Calculated properties

formula; system; functional; remark; result
aqueous GaCl2(H2O)-SbH2 + OH⁻ reaction (Ga–Sb cleavage, GaSb cluster model); hydrolysis reaction, 3 additional explicit waters, etchant concentration 1 mol/L; r2SCAN-D4/SMD//B3LYP-D4; "this method missed its lab check; the change with temperature is unreliable; the metal has fewer neighbors than in many solids, so may react far more easily than its film; the metal may hold too few waters; ωB97M-V's barriers on metals are below measured ones"; log10 of the Eyring rate per bond in s⁻¹ (80 °C, 1 mol/L of etchant) -1.2
aqueous Ge–O bond hydrolysis in the SiGe oxide cluster model Ge(OH)3-OSiH3; no extra explicit waters, [etchant] = 1 mol/L, direct path with no adduct formed; PBE0-D3(BJ)/SMD//B3LYP-D4; "this method missed its lab check; the change with temperature is unreliable"; "log10 of the Eyring rate per bond in s⁻¹ (80 °C, in pure water) -3.3; log10 of the Eyring rate per bond in s⁻¹ (160 °C, in pure water) -1.3"
Sc–N bond cleavage in ScCl2(H2O)-NHSc(OH)2(H2O) (a cluster model of ScN) by HF in aqueous solution; microsolvated by 3 extra waters, 1 mol/L etchant, metal binds the entering ligand first; r2SCAN-D4/SMD//B3LYP-D4; "this method missed its lab check; the change with temperature is unreliable; the metal has fewer neighbors than in many solids, so may react far more easily than its film; the metal may hold too few waters; ωB97M-V's barriers on metals are below measured ones; forms with a further bridge, which can be much lower, were left out"; log10 of the Eyring rate per bond in s⁻¹ (80 °C, 1 mol/L of etchant) 4.4
aqueous-phase Si–N bond scission by F⁻/NH4⁺ in the SiN_x model cluster Si(NH2)F2-N(SiH3)2; reactants plus 3 explicit H2O, preformed etchant complex conc. 1 M, associative mechanism; PBE0-D3(BJ)/SMD//B3LYP-D4; "this method missed its lab check; the change with temperature is unreliable; probably overstates the barrier, as another protonated group would leave first; counts from a minimum that may not be reached; ωB97M-V's Si-N barriers are far below those from measured etch rates"; log10 of the Eyring rate per bond in s⁻¹ (80 °C, 1 mol/L of preassociated etchant) 6.2
the aqueous cleavage of the Al-N bond of Al(OH)2(H2O)-NHAl(OH)2(H2O) (a cluster model of AlN) by H3PO4; 3 further explicit waters, etchant at 1 mol/L, a path on which the metal first binds the new group; r2SCAN-D4/SMD//B3LYP-D4; "this method missed its lab check; the change with temperature is unreliable; the metal has fewer neighbors than in many solids, so may react far more easily than its film; the metal may hold too few waters; ωB97M-V's barriers on metals are below measured ones; forms with a further bridge, which can be much lower, were left out"; "log10 of the Eyring rate per bond in s⁻¹ (80 °C, 1 mol/L of etchant) 5.0; log10 of the Eyring rate per bond in s⁻¹ (160 °C, 1 mol/L of etchant) 6.5"
oxidation of SiH3-GeH3 (cluster model of SiGe) at the Si-Ge bond by CH₃CO₃H in the presence of HF in water; +3 explicit H2O, [preassociated etchant] = 1 M, one-step oxidation; ωB97M-V/C-PCM//B3LYP-D4; "this method missed its lab check; the change with temperature is unreliable; ωB97M-V's barriers for Ge and SiGe are far above those from measured etch rates"; log10 of the Eyring rate per bond in s⁻¹ (80 °C, 1 mol/L of preassociated etchant) -7.0
HF2⁻-mediated Si-Si bond rupture of Si(NH2)3-SiH3 in aqueous solution, a cluster model of SRN (silicon-rich nitride); 3 added explicit waters, c(etchant) = 1 mol/L, along the associative path; DLPNO-CCSD(T)/CBS//B3LYP-D4 plus ωB97M-V/SMD solvation; "this method missed its lab check; the change with temperature is unreliable; probably overstates the barrier, as another protonated group would leave first; a lower path may exist"; log10 of the Eyring rate per bond in s⁻¹ (80 °C, 1 mol/L of etchant) 2.4
W–N bond cleavage in WO2(OH)-NHWO2OH (a cluster model of the oxidized tungsten nitride surface) by F⁻ in aqueous solution; microsolvated by 3 extra waters, 1 mol/L etchant, metal binds the entering ligand first; PBE0-D3(BJ)/SMD//B3LYP-D4; "this method missed its lab check; the change with temperature is unreliable; the metal has fewer neighbors than in many solids, so may react far more easily than its film; the metal may hold too few waters; ωB97M-V's barriers on metals are below measured ones; forms with a further bridge, which can be much lower, were left out"; log10 of the Eyring rate per bond in s⁻¹ (80 °C, 1 mol/L of etchant) 10.5
water-induced Y–O bond scission in aqueous Y(OH)F(H2O)-OY(OH)2(H2O) (a molecular model of Y2O3); model with 3 extra explicit waters, bond hydrolysis in pure water; LC-ωPBE-D3(BJ)/SMD//B3LYP-D4; "this method missed its lab check; the change with temperature is unreliable; the metal has fewer neighbors than in many solids, so may react far more easily than its film; the metal may hold too few waters; ωB97M-V's barriers on metals are below measured ones; forms with a further bridge, which can be much lower, were left out"; "log10 of the Eyring rate per bond in s⁻¹ (80 °C, in pure water) 7.5; log10 of the Eyring rate per bond in s⁻¹ (160 °C, in pure water) 8.3"
the aqueous cleavage of the Sn-O bond of Sn(OH)F2-OSn(OH)3 (a cluster model of SnO2) by HCl; 3 further explicit waters, etchant at 1 mol/L, its parts already together, a path on which the metal first binds the new group; LC-ωPBE-D3(BJ)/SMD//B3LYP-D4; "this method missed its lab check; the change with temperature is unreliable; the metal has fewer neighbors than in many solids, so may react far more easily than its film; the metal may hold too few waters; ωB97M-V's barriers on metals are below measured ones; forms with a further bridge, which can be much lower, were left out"; log10 of the Eyring rate per bond in s⁻¹ (80 °C, 1 mol/L of preassociated etchant) 3.9
aqueous cleavage of the Si-O bond of SiH2(SiH3)-OH (a cluster model of silicon) by acid hydrolysis with H3O⁺; 3 added explicit waters, c(etchant) = 1 mol/L, along the associative path; ωB97M-V/C-PCM//B3LYP-D4; "this method missed its lab check; the change with temperature is unreliable; probably too high, as the hydronium must stay beside the bond"; "log10 of the Eyring rate per bond in s⁻¹ (80 °C, 1 mol/L of etchant) 4.8; log10 of the Eyring rate per bond in s⁻¹ (160 °C, 1 mol/L of etchant) 4.7"
OH⁻-induced splitting of the Si–Si linkage in SiH(SiH3)F-SiH3 (a molecular model of silicon) in water with N(CH3)4⁺ present; reactants plus 3 explicit H2O, preformed etchant complex conc. 1 M, associative mechanism; LC-ωPBE-D3(BJ)/SMD//B3LYP-D4; "this method missed its lab check; the change with temperature is unreliable"; log10 of the Eyring rate per bond in s⁻¹ (80 °C, 1 mol/L of preassociated etchant) 6.1
aqueous-phase hydrolysis of the Ga-N linkage by H3O⁺ in the GaCl2(H2O)-NHGa(OH)2(H2O) cluster representing GaN; hydrolysis reaction, 3 additional explicit waters, etchant concentration 1 mol/L; ωB97M-V/C-PCM//B3LYP-D4; "this method missed its lab check; the change with temperature is unreliable; the metal has fewer neighbors than in many solids, so may react far more easily than its film; the metal may hold too few waters; ωB97M-V's barriers on metals are below measured ones; forms with a further bridge, which can be much lower, were left out"; "log10 of the Eyring rate per bond in s⁻¹ (80 °C, 1 mol/L of etchant) 2.5; log10 of the Eyring rate per bond in s⁻¹ (160 °C, 1 mol/L of etchant) 3.2"
reaction of HF2⁻ with Si(OH)3-C2H5 in water that breaks the Si-C bond (cluster model of an as-made or post-plasma low-k film); 3 added explicit waters, c(etchant) = 1 mol/L, along the associative path; LC-ωPBE-D3(BJ)/SMD//B3LYP-D4; "this method missed its lab check; the change with temperature is unreliable"; log10 of the Eyring rate per bond in s⁻¹ (80 °C, 1 mol/L of etchant) -13.1
Si–O bond cleavage in Si(OSiH3)(OH)2-OSiH3 (a cluster model of SiO2) by H3PO4 together with H3O⁺ in aqueous solution; reactants plus 3 explicit H2O, preformed etchant complex conc. 1 M, associative mechanism; PBE0-D3(BJ)/SMD//B3LYP-D4; "this method missed its lab check; the change with temperature is unreliable"; "log10 of the Eyring rate per bond in s⁻¹ (80 °C, 1 mol/L of preassociated etchant) 0.3; log10 of the Eyring rate per bond in s⁻¹ (160 °C, 1 mol/L of preassociated etchant) 0.5"
Si-Cl cleavage reaction between the HF2⁻ anion and halogen-etched silicon in aqueous media (cluster model: Si(SiH3)3-Cl); no further explicit waters, etchant at 1 mol/L, associative path; ωB97M-V/C-PCM//B3LYP-D4; "this method missed its lab check; the change with temperature is unreliable; rough, as its top isn't a saddle; with so few waters the barrier may be far off"; log10 of the Eyring rate per bond in s⁻¹ (80 °C, 1 mol/L of etchant) 8.2
H3PO4-mediated hydrolysis of the Si–Br bond on halogen-etched silicon in aqueous media (cluster model: Si(SiH3)3–Br); 3 added explicit waters, c(etchant) = 1 mol/L, along the associative path; PBE0-D3(BJ)/SMD//B3LYP-D4; "this method missed its lab check; the change with temperature is unreliable; another of the molecules may react from a side branch more easily; rough, as its top isn't a saddle"; "log10 of the Eyring rate per bond in s⁻¹ (80 °C, 1 mol/L of etchant) 5.8; log10 of the Eyring rate per bond in s⁻¹ (160 °C, 1 mol/L of etchant) 5.3"
aqueous GeH2(SiH3)-SiH3 + OH⁻ reaction (Ge–Si cleavage, SiGe cluster model); direct path (no adduct), 1 extra explicit water, 1 M etchant; LC-ωPBE-D3(BJ)/SMD//B3LYP-D4; "this method missed its lab check; the change with temperature is unreliable; with so few waters the barrier may be far off; ωB97M-V's barriers for Ge and SiGe are far above those from measured etch rates"; log10 of the Eyring rate per bond in s⁻¹ (80 °C, 1 mol/L of etchant) -3.8
water-induced Si–Ge bond scission in aqueous SiH2(GeH3)-GeH3 (a molecular model of SiGe); no extra explicit waters, [etchant] = 1 mol/L, direct path with no adduct formed; r2SCAN-D4/SMD//B3LYP-D4; "this method missed its lab check; the change with temperature is unreliable; ωB97M-V's barriers for Ge and SiGe are far above those from measured etch rates"; "log10 of the Eyring rate per bond in s⁻¹ (80 °C, in pure water) -11.5; log10 of the Eyring rate per bond in s⁻¹ (160 °C, in pure water) -7.8"
aqueous cleavage of the Si-P bond of SiH2(OH)-PH2 (a cluster model of phosphorus-doped silicon) by HF2⁻ with NH4⁺; reactants plus 3 explicit H2O, preformed etchant complex conc. 1 M, associative mechanism; DLPNO-CCSD(T)/CBS//B3LYP-D4 plus ωB97M-V/SMD solvation; "this method missed its lab check; the change with temperature is unreliable"; log10 of the Eyring rate per bond in s⁻¹ (80 °C, 1 mol/L of preassociated etchant) 1.7
water-induced Hf–O bond scission in aqueous HfF3-OHf(OH)3 (a molecular model of HfO2); model with 3 extra explicit waters, bond hydrolysis in pure water; ωB97M-V/C-PCM//B3LYP-D4; "this method missed its lab check; the change with temperature is unreliable; the metal has fewer neighbors than in many solids, so may react far more easily than its film; the metal may hold too few waters; ωB97M-V's barriers on metals are below measured ones; forms with a further bridge, which can be much lower, were left out"; "log10 of the Eyring rate per bond in s⁻¹ (80 °C, in pure water) 1.6; log10 of the Eyring rate per bond in s⁻¹ (160 °C, in pure water) 3.8"
the aqueous oxidation of the Ge-Ge bond of GeH(GeH3)2-GeH3 (a cluster model of germanium) by H2O2 with NH3; 3 further explicit waters, etchant at 1 mol/L, its parts already together, one-step oxidation; r2SCAN-D4/SMD//B3LYP-D4; "this method missed its lab check; the change with temperature is unreliable; ωB97M-V's barriers for Ge and SiGe are far above those from measured etch rates"; log10 of the Eyring rate per bond in s⁻¹ (80 °C, 1 mol/L of preassociated etchant) -3.8
Al–O scission reaction between HF and a water-solvated aluminum silicate cluster (Al(OH)2(H2O)-OSi(OH)3); microsolvated by 3 extra waters, 1 mol/L etchant, metal binds the entering ligand first; ωB97M-V/C-PCM//B3LYP-D4; "this method missed its lab check; the change with temperature is unreliable; the metal has fewer neighbors than in many solids, so may react far more easily than its film; the metal may hold too few waters; ωB97M-V's barriers on metals are below measured ones; forms with a further bridge, which can be much lower, were left out"; log10 of the Eyring rate per bond in s⁻¹ (80 °C, 1 mol/L of etchant) 5.6
Si-N bond-breaking reaction in wet etching of silicon nitride (modeled as a Si(NH2)F2-NHSiH3 cluster) by aqueous OH⁻ with N(CH3)4⁺; reactants plus 3 explicit H2O, preformed etchant complex conc. 1 M, associative mechanism; ωB97M-V/C-PCM//B3LYP-D4; "this method missed its lab check; the change with temperature is unreliable; ωB97M-V's Si-N barriers are far below those from measured etch rates"; log10 of the Eyring rate per bond in s⁻¹ (80 °C, 1 mol/L of preassociated etchant) 2.3